amorphous In-Ga oxide (In:Ga = 1:1), In atom (bonded to 6 O; 3.83 Å from the defect) at an O vacancy holding one H (charge +1; as H on metal; the missing O was bonded to 1 In and 2 Ga; nearest metals Ga at 1.6 Å, In at 2.2 Å, Ga at 2.8 Å, In at 3.4 Å and Ga at 3.6 Å) by DFT (r2SCAN) (remark: not checked against measurements; a learned potential made the glass; includes a lasting rearrangement of the glass; without the cell's charged background, about 0.2 eV higher per unit of positive charge; with the core hole its sign may differ) -> ΔEB(In 1s, initial state) with respect to the pristine-film In average 0.33 eV, initial-state In 1s core-level binding energy shift relative to the same atom in the defect-free structure 0.11 eV
amorphous InZnO_x (In/Zn = 2/1), In atom (bonded to 6 O; 3.75 Å from the defect) at an O vacancy (charge +2; the missing O was bonded to 4 In; nearest metals In at 2.1 Å, In at 2.3 Å, In at 2.5 Å, In at 2.6 Å and In at 3.3 Å) by DFT (r2SCAN) (remark: not checked against measurements; a learned potential made the glass; without the cell's charged background, about 0.2 eV higher per unit of positive charge; with the core hole its sign may differ) -> ΔEB(In 1s, initial state) with respect to the pristine-film In average 0.17 eV, initial-state In 1s core-level binding energy shift relative to the same atom in the defect-free structure 0.23 eV
amorphous InZnO_x (In/Zn = 5/1), In atom (bonded to 6 O; 2.57 Å from the defect) at interstitial H (charge +1; as a hydroxyl; nearest metals Zn at 2.5 Å, In at 2.6 Å, In at 2.6 Å, In at 3.0 Å and Zn at 3.2 Å) by DFT (r2SCAN) (remark: not checked against measurements; a learned potential made the glass; without the cell's charged background, about 0.2 eV higher per unit of positive charge; with the core hole its sign may differ) -> ΔEB(In 1s, initial state) with respect to the pristine-film In average -0.42 eV, initial-state In 1s core-level binding energy shift relative to the same atom in the defect-free structure 0.31 eV
In2O3 (amorphous), In atom (bonded to 6 O; 2.92 Å from the defect) at an O vacancy holding two H (charge 0; as two H on metals; the missing O was bonded to 4 In; nearest metals In at 2.0 Å, In at 2.2 Å, In at 2.3 Å, In at 2.4 Å and In at 3.3 Å) by DFT (r2SCAN) (remark: not checked against measurements; a learned potential made the glass; with the core hole its sign may differ) -> ΔEB(In 1s, initial state) with respect to the pristine-film In average 0.16 eV, initial-state In 1s core-level binding energy shift relative to the same atom in the defect-free structure 0.10 eV
amorphous In-Ga-Zn-O (In:Ga:Zn = 4:1:1), In atom (bonded to 5 O; 3.24 Å from the defect) at interstitial H (charge +1; as a hydroxyl; nearest metals Ga at 2.3 Å, Ga at 2.6 Å, In at 2.7 Å, Zn at 3.2 Å and In at 3.2 Å) by DFT (r2SCAN) (remark: not checked against measurements; a learned potential made the glass; without the cell's charged background, about 0.2 eV higher per unit of positive charge; with the core hole its sign may differ) -> ΔEB(In 1s, initial state) with respect to the pristine-film In average 0.09 eV, initial-state In 1s core-level binding energy shift relative to the same atom in the defect-free structure -0.14 eV
amorphous In-Ga-Zn-O (In:Ga:Zn = 3:1:1), In atom (bonded to 4 O; to 5 O without the defect; 2.29 Å from the defect) at interstitial H (charge -1; as a hydroxyl; nearest metals In at 2.3 Å, Zn at 2.3 Å, Zn at 2.6 Å, In at 2.7 Å and In at 2.8 Å) by DFT (r2SCAN) (remark: not checked against measurements; a learned potential made the glass; it may ionize in a larger cell; metals trap two of the electrons, and in HSE06 such forms are almost never as stable as charge +1; without the cell's charged background, about 0.2 eV higher per unit of positive charge; with the core hole its sign may differ) -> ΔEB(In 1s, initial state) with respect to the pristine-film In average 0.73 eV, initial-state In 1s core-level binding energy shift relative to the same atom in the defect-free structure 0.30 eV
amorphous InGaO_x (In/Ga = 2/1), In atom (bonded to 6 O; 3.40 Å from the defect) at interstitial H (charge -1; as H on metal; nearest metals Ga at 1.5 Å, In at 2.5 Å, Ga at 2.6 Å, Ga at 3.1 Å and In at 3.4 Å) by DFT (r2SCAN) (remark: not checked against measurements; a learned potential made the glass; usually not the lowest form at this charge; includes a lasting rearrangement of the glass; without the cell's charged background, about 0.2 eV higher per unit of positive charge; with the core hole its sign may differ) -> ΔEB(In 1s, initial state) with respect to the pristine-film In average 0.24 eV, initial-state In 1s core-level binding energy shift relative to the same atom in the defect-free structure 0.10 eV